Q: What does RPBE//r2SCAN+rVV10 give for the reaction Sn* + 4 F* + 4 CH3OH(g) → Sn vacancy + Sn(OCH3)4(g) + 4 HF(g) at a top Sn atom (originally bonded to 5 O and 1 F) on fluorinated rutile SnO2(110) surface with F coverage of 9.3 nm⁻² (1.29 nm² surface cell) (remark: r2SCAN+rVV10 missed its lab check on which materials etch; sensitive to the slab's thickness)?
A: The ΔE_rxn per atom removed (overall reaction) is 4.14 eV.